DFT results

[TM] ordered CsFe2Sb1.5P0.5 (No. 38) (remark: doubtful: it includes the strain energy of another functional's geometry): E_mix (ref. CsFe2P2 and CsFe2Sb2, both I4/mmm) = 77.11 meV per atom